DFT results

crystal, system, functional, remark, average reaction energy from zero to this coverage [eV], "incremental reaction energy, averaged from 4.4 per nm² up to this coverage [eV]"
hydroxylated MgO(111) surface (13.1 bridging OH per nm²) after adsorption of 6.6 HCl per nm², "reaction HCl(g) → HCl(surface, split or whole), 0.92 nm² cell", HSE06//r²SCAN+rVV10, "not checked against measurements; a rebuilt layer, which a real surface needn't reach", -0.67, -0.69